Calculated properties

Calculations on Ir_In in bixbyite In2O3 (Ia-3) (charge +3, spin 3/2, on the In site with 6 O at a mean 2.18 Å, about S6 symmetry, nucleus: In with 6 O at 2.12 to 2.29 Å, 6.11 Å from the atom with the most spin, mean of 6 alike) with r²SCAN on HSE06 geometries (remark: the isotropic part lacks core polarization) yield an isotropic ¹¹⁵In hyperfine coupling a of -3.31 MHz and an axial ¹¹⁵In hyperfine coupling b (A∥ = a + 2b) of 0.17 MHz.
Calculations on the reaction Ge-Se + HF → Ge-F + H-Se of one molecule with one Ge-Se bond in amorphous GeSe (at one 2.4 Å bond picked for a low product, with the attacked Ge bonded to 4 Se, and the leaving Se to 2 Ge at an angle of 94° to the bond, in the product) with r²SCAN+rVV10 (remark: a learned potential made the glass) yield a distance from the attacked Ge to the leaving Se of 3.98 Å, a distance from the attacked Ge to the molecule's F of 1.76 Å, a distance from the molecule's F to the transferred H of 3.54 Å and a distance from the leaving Se to the transferred H of 1.50 Å.
Calculations on the dissociation of adsorbed Al(N(CH3)2) into adsorbed Al and adsorbed N(CH3)2 on the Al-terminated Ni2Al3(10-11) surface with RPBE//rev-vdW-DF2 yield an activation barrier from the adsorbed reactant of 0.69 eV.
With DFT (r2SCAN), we obtain for a Ga atom (bonded to 4 O; 3.90 Å from the defect) at an O vacancy holding two H (charge +2; as one H on metal and a hydroxyl; the missing O was bonded to 1 In, 1 Ga and 2 Zn; nearest metals Ga at 1.9 Å, Zn at 2.0 Å, In at 2.6 Å, Ga at 3.3 Å and Zn at 3.5 Å) in In-Ga-Zn oxide (amorphous, 1:1:4 metal atomic ratio) (remark: not checked against measurements; a learned potential made the glass; the structure isn't a minimum in HSE06; without the cell's charged background, about 0.2 eV higher per unit of positive charge; with the core hole its sign may differ) an initial-state Ga 1s binding-energy shift (relative to its element's mean in the defect-free film) of -0.04 eV and an initial-state Ga 1s binding-energy shift (relative to the same atom without the defect) of 0.09 eV.
With RPBE//r²SCAN+rVV10, we obtain for the reaction Cl(g) → Cl(surface) on Ta(110) + 1.1 Cl/nm² (adsorbed on the bare surface) (A = 0.92 nm² per surface cell) (remark: r2SCAN+rVV10 missed its lab check) a mean reaction energy (from zero up to this coverage) of -4.19 eV.
Calculations on ClF3 adsorbed on α-cristobalite SiO2(101) with 4.9 F per nm² (undissociated, 0.61 molecules/nm²) with HSE06-D3//r²SCAN+rVV10 (remark: not checked against measurements) yield an adsorption energy (negative if bound) of -0.24 eV.
With r²SCAN ΔSCF on r²SCAN+rVV10 geometries, we obtain for a C atom (in C6H12NSi2; bonded to 3 H and Si; C-Si 1.87 Å; one of 2 alike) of reacted SiMe3(NHSiMe3) (split into C6H12NSi2 (on Ti) and 7 × H (on Ti)) on adsorbate-free Ti(0001) (surface concentration Γ = 0.84 nm⁻²) (remark: not checked against measurements; other products may be lower; the hole is probably overscreened in this small cell; a charge-transfer final state, so the main line may lie higher) a core-level C 1s binding-energy shift (relative to C bonded to 3 H and Si in gaseous SiMe3(NHSiMe3), after adding the adsorbate-free surface's work function) of -0.59 eV and a final-state (screening) part of the C 1s shift (relative to C bonded to 3 H and Si in gaseous SiMe3(NHSiMe3), after adding the adsorbate-free surface's work function) of -1.72 eV.
With RPBE//r²SCAN+rVV10, we obtain for the reaction GaCl3(g) → GaCl2* + Cl* (dissociative adsorption; GaCl2 goes to the As atom and Cl to the Ga atom) at two bonded surface atoms (bare Ga and bare As) on adsorbate-free GaAs(110) (lateral cell area of 1.35 nm²) (remark: not checked against measurements) an adsorption energy before reaction (negative if bound) of -0.97 eV and a reaction energy (from the separated reactants to the product) of -0.40 eV.
Calculations on a Hf_La-V_O pair in hexagonal La2O3 (P-3m1) (charge -3, spin 1, on the O site with 4 La at a mean 2.39 Å, about Cs symmetry, nucleus: O with 1 Hf at 2.04 Å and 3 La at 2.43 to 2.61 Å, 2.61 Å from the atom with the most spin) with r²SCAN on HSE06 geometries (remark: the ground state is unsure; in a test radical the isotropic part was over 25% off the all-electron value) yield an isotropic ¹⁷O hyperfine coupling a of -4.93 MHz and an axial ¹⁷O hyperfine coupling b (A∥ = a + 2b) of -1.94 MHz.
Calculations on a N_O-N_O pair in ferroelectric orthorhombic HfO2 (charge +3, at a 3-fold site of O and a 4-fold site of O, C1 symmetry, atom: one of the defect's two N, with 1 N and 3 Hf as neighbours) with DFT (r2SCAN) yield a single-atom (Einstein) wavenumber (stiffest axis, with all other atoms held) of 1403 cm-1, a single-atom (Einstein) wavenumber (middle axis, with all other atoms held) of 322 cm-1 and a single-atom (Einstein) wavenumber (softest axis, with all other atoms held) of 257 cm-1.
Calculations on Rh_Mg in MgO (Fm-3m) (charge 0, spin 1/2, about D4h symmetry, nucleus: Mg with 6 O at 2.09 to 2.10 Å, 4.22 Å from the atom with the most spin, mean of 4 alike) with hybrid DFT (HSE06) (remark: the isotropic part lacks core polarization) yield an isotropic ²⁵Mg hyperfine coupling a of -0.73 MHz and an axial ²⁵Mg hyperfine coupling b (A∥ = a + 2b) of -0.10 MHz.
Calculations on K_Cu in Cu (Fm-3m) with PBEsol on r²SCAN geometries (remark: not checked against measurements) yield a solution energy (against bulk K) of 4.19 eV.